Computed values

HfCl4 adsorbed on bare β-Ga2O3(010), coverage 0.73 per nm², intact; r²SCAN+rVV10 (remark: the surface is metastable, as it has a lower form; at best metastable, as a reacted form is lower in r2SCAN+rVV10; a bond of the surface opens); sum of the net atomic Bader charges over the adsorbate 0.11 e; E_vac(after adsorption) − E_vac(before adsorption) 0.44 eV